First-principles data

Within PBE0-D3(BJ), the gas-phase reaction RuCpH(CO)2 → RuCp(CO)2 + H is found to have a r(Ru-H), leaving ligand, reactant geometry of 1.588 Å, a total WMBO to the leaving ligand of 0.69, a relaxed force constant of the cleaved bond, before cleavage of 251 N/m, a total Bader charge of the departing ligand in the reactant complex of -0.13 e and a vertical bond dissociation energy, electronic energy only of 322 kJ mol⁻¹.